First-principles data

With MN15, we obtain for SnZnAg2S3Te (Cm) a cell volume per atom of 24 Å³ per atom.